Computed values

crystal	symmetry	system	expt.	functional	remark	result
Ba2HfZrO6	P4/mmm	at 3 GPa	-	DFT (PBEsol)	-	unit-cell parameter a 4.140 angstrom; c 8.282 angstrom; density 7.490 g/cm^3; average nearest-neighbor distance ⟨dNN⟩ 2.236 angstrom; shortest Hf nearest-neighbour distance 2.057 angstrom; longest Hf bond length in the first coordination shell 2.070 angstrom
Ga2PAs	Pmn21	-	GaP0.5As0.5 (alloy, F-43m): smallest direct gap = 2.04 eV (polycrystal, 1e+17 carriers per cm³, 300 K, electroreflectance)	DFT (PBE)	-	calculated direct band gap 1.172 eV
titanium monosilicide	P4/nmm	-	-	SCAN	doubtful	avg. Fermi velocity vF 2.892 10⁵ m/s
GaAlP2	P-4m2	uniaxially strained by -1.5% along [110]	-	DFT (PBE)	-	V/N 21 Å3/atom